Simulation summary

SiHSiH(a) → 2 SiH(a) over Mo(321) was studied in RPBE//rev-vdW-DF2 (remark: not checked against measurements), where its reaction energy (each species adsorbed separately) equals -0.16 eV.

the gas-phase dissociative ionization e⁻ + GaF3(NCMe) → GaF2(NCMe) + F⁺ + 2 e⁻ (NCMe: acetonitrile) was studied in PBE0-D3(BJ)//ωB97X-D3(BJ) (remark: not checked against measurements), where its thermochemical threshold energy at 0 K equals 22.89 eV.

the reactant complex of the gas-phase oxygen transfer Ir(C2H4)Cp + N2O → IrO(C2H4)Cp + N2 (singlet state) was studied in PW6B95-D3(BJ)//ωB97X-D3(BJ) (remark: not checked against measurements), where its enthalpy at 298 K relative to the separated reactants equals -83.2 kJ/mol.

the reaction Ru(cymene)(chd)* → Ru(cyclo[CH2CHCHCHCHCH])(cymene)* + H* on Ru(0001) precovered with 3.8 NH per nm² (1.59 nm² cell, chd: 1,3-cyclohexadiene, cymene: p-cymene) was studied in harmonic transition-state theory on RPBE//rev-vdW-DF2 (remark: any barrier to entering the layer is left out; may be too fast, as any rise to the separated fragments isn't counted), where its log10 of the reaction probability per collision from the gas (300 °C, if the layer doesn't block it) equals -23.3.

Within r²SCAN, Si on Ga's site next to interstitial O in InGaZnO4 (space group P2/m) (Ga and Zn ordered in rows, charge +1, C1 but nearly Cs symmetry, atom: the defect's O, with 1 O, 1 Si and 1 In as neighbours) is found to have a single-atom (Einstein) wavenumber (stiffest axis, with all other atoms held) of 751 cm-1, a single-atom (Einstein) wavenumber (middle axis, with all other atoms held) of 613 cm-1 and a single-atom (Einstein) wavenumber (softest axis, with all other atoms held) of 289 cm-1.

Within HSE06-D3(BJ)//r2SCAN+rVV10, butyltrihydroxysilane adsorbed on amorphous SiO2 with 4.1 OH per nm² (1.45 nm² cell) (remark: not checked against measurements; one patch of a glass that a learned potential made; the slab has a lower form) is found to have a molecular adsorption energy (negative if bound) of -1.47 eV.

F on O's site in amorphous In2O3 was studied in r²SCAN (remark: a learned potential made the glass; not checked against measurements; some sites trap no further electrons; some of its traps are shallow in r2SCAN, and may ionise in a larger cell), where its standard deviation over sites of the transition level (+1/-1) equals 0.42 eV.

Si(SiH₃)₃ → Si(SiH₃)₂ + SiH₃ (gas phase) was studied in PBE0-D3(BJ)//ωB97X-D3(BJ) (remark: not checked against measurements), where its bond dissociation energy at 0 K equals 2.81 eV.

w-GaN:La with La at 33.3% of cation sites ((0001) film, εxx = εyy = -2%, single SQS cell (Ga₃₂La₁₆N₄₈), single ferroelectric domain) was studied in r²SCAN (remark: not checked against measurements; functionals disagree widely), where its piezoelectric constant e33 equals 0.17 C/m².

A recoiling Si atom in SiGe (space group F-43m) (bonded to 4 Ge, 144-atom cell at 0 K, kicked along [1 1 0.17], 28° from pointing at a bonded neighbour, on a line that passes 0.5 Å from the Si atom 3.9 Å ahead) was studied in r2SCAN molecular dynamics (remark: not checked against measurements; may depend on the cell's size, as an interstitial ended nearer an image of its vacancy), where its threshold displacement energy (for any lasting damage) equals 21.6 eV and its threshold displacement energy (for a Frenkel pair, not necessarily of the struck atom) equals 37.4 eV.

a single gas-phase pair of neutral Ne and Te atoms (ΔE = E_pair − ΣE_atom, lowest electronic state identified) was studied in scalar-relativistic CCSD(T) (remark: not checked against measurements), where its interaction energy (1.8 Å apart) equals 3.547 eV, its interaction energy (2 Å apart) equals 2.169 eV, its interaction energy (2.2 Å apart) equals 1.306 eV, its interaction energy (2.4 Å apart) equals 0.683 eV, its interaction energy (2.6 Å apart) equals 0.348 eV and its interaction energy (2.8 Å apart) equals 0.172 eV.

An O atom (bonded to 1 In and 2 Ga; 2.59 Å from the defect) at an O vacancy holding one H (charge -1; as H on metal; the missing O was bonded to 1 In and 2 Ga; nearest metals Ga at 1.4 Å, In at 1.9 Å, Ga at 2.1 Å, In at 3.4 Å and Ga at 3.5 Å) in a-InGaZnO (In:Ga:Zn = 1:4:1) was studied in r²SCAN (remark: such values missed their lab check; a learned potential made the glass; metals trap two of the electrons, and in HSE06 such forms are almost never as stable as charge +1), where its quadrupole coupling C_Q of ¹⁷O equals 5.36 MHz and its field-gradient asymmetry η equals 0.33.

Within harmonic transition-state theory on rev-vdW-DF2, the reaction Al(CH3)(Cp)* → Al(Cp)* + CH3* on Al-terminated Al3Ta(110) (remark: this method missed its lab check on barriers) is found to have a log10 of the forward rate constant in s⁻¹ (200 °C) of 8.0, a log10 of the forward rate constant in s⁻¹ (300 °C) of 8.9, a log10 of the forward rate constant in s⁻¹ (400 °C) of 9.5 and a log10 of the backward rate constant in s⁻¹ (300 °C, per site at unit coverages) of 9.8.

Within PBE0-D3(BJ)//ωB97X-D3(BJ), the gas-phase oxidative addition WCp2 + H2 → WH2Cp2 (remark: the same calculation in ωB97M-V missed its lab check on activation energies; spin-contaminated; strong spin-orbit coupling is left out) is found to have an activation enthalpy at 298 K (from separated reactants, singlet path) of 35.3 kJ/mol.

Within RPBE + transition-state theory with r2SCAN vibrations, Al5Mo (space group R-3c) (0.2 at.% excess Mo) (remark: the same calculation in r2SCAN missed its lab check on diffusion in compounds; a lower path may exist) is found to have a Arrhenius activation energy at 300 °C of the net-transport (not tracer) diffusivity of Al (along c) of 1.01 eV, a log10 of the net-transport (not tracer) diffusivity of Al in cm²/s at 100 °C (along c) of -16.1, a log10 of the net-transport (not tracer) diffusivity of Al in cm²/s at 300 °C (along c) of -11.3 and a log10 of the net-transport (not tracer) diffusivity of Al in cm²/s at 400 °C (along c) of -10.0.

the gas-phase ion-pair formation e⁻ + TeMe(SiH3) → Te(SiH3)⁻ + CH3⁺ + e⁻ was studied in B2GP-PLYP-D3(BJ)//ωB97X-D3(BJ) (remark: not checked against measurements), where its thermochemical threshold energy at 0 K equals 9.61 eV.

the gas-phase dissociative electron attachment e⁻ + GeMe3(NMe2) → GeMe3⁻ + NMe2 was studied in ωB97M-V//ωB97X-D3(BJ) (remark: not checked against measurements), where its thermochemical threshold energy at 0 K equals 2.01 eV.

gas-phase silyl group transfer between AlH(CH₃)₂ and SiH₄ producing Al(SiH₃)(CH₃)₂ and H₂ was studied in ωB97X-D3(BJ), where its Al-H distance (reacting bond in the first reactant) equals 1.59 Å, its Al-H Mayer bond order (reacting bond in the first reactant) equals 0.94, its Hirshfeld charge on the Al in the first reactant equals 0.55 e, its H-Si distance (reacting bond in the second reactant) equals 1.48 Å and its H-Si Mayer bond order (reacting bond in the second reactant) equals 0.96.

Within ωB97X-D3(BJ), gaseous Hf(EtCp)(NMe2)2⁺ (singlet, rearranged, cation of: bis(dimethylamido)(ethylcyclopentadienyl)hafnium) is found to have a shortest Hf-C distance of 2.431 Å and a shortest Hf-N distance of 1.988 Å.

A substitutional C dopant complexed with C in an interstitial position in silicon (Si) (charge 0, spin 1, about D2d symmetry, nucleus: C with 1 C at 1.42 Å and 2 Si at 1.90 Å, part of the defect and with the most spin, mean of 2 alike) was studied in r2SCAN on HSE06 geometries (remark: in a test radical the isotropic part was over 25% off the all-electron value), where its isotropic ¹³C hyperfine coupling a equals 51.2 MHz and its axial ¹³C hyperfine coupling b (A∥ = a + 2b) equals 27.5 MHz.

Within r2SCAN + SOC, NiAs-type scandium monotelluride (r2SCAN-optimized geometry) (remark: without dispersion, so weakly bound layers or chains may lie too far apart) is found to have a ballistic conductance per area (across the (0001) plane) of 0.494 ×10¹⁵ S/m², a ballistic conductance per area (across the (10-10) plane) of 0.290 ×10¹⁵ S/m², a ballistic conductance per area (across the (11-20) plane) of 0.306 ×10¹⁵ S/m² and a ballistic conductance per area (across the (10-11) plane) of 0.357 ×10¹⁵ S/m².

the reaction MoCl4* + Si* → MoCl3* + SiCl* on Si-terminated hexagonal MoSi2(10-11) was studied in rev-vdW-DF2 (remark: this method missed its lab check; the surface itself rearranges), where its activation barrier from the separately adsorbed reactants equals 0.35 eV.

Cu on Hf's site in monoclinic HfO2 (space group P21/c) (charge +1, spin 1, about C1 symmetry, nucleus: Hf with 7 O at 2.03 to 2.32 Å, 2.32 Å from the atom with the most spin) was studied in HSE (remark: hardly checked against measurements for such a metal; a lower, rearranged state exists; the ground state is unsure; the isotropic part lacks core polarization), where its isotropic ¹⁷⁷Hf hyperfine coupling a equals -15.7 MHz and its axial ¹⁷⁷Hf hyperfine coupling b (A∥ = a + 2b) equals 0.33 MHz.

Within PBE0-D3(BJ)/SMD//B3LYP-D4 with no outer waters, [AlF₄(H₂O)₂]⁻ + F⁻ = [AlF₅(H₂O)]²⁻ + H₂O (aqueous) (remark: the same calculation in ωB97M-V/SMD missed its lab check; the method's mean absolute error on like measurements is 8.8 log units) is found to have a log10 of the binding constant at 25 °C of 10.2.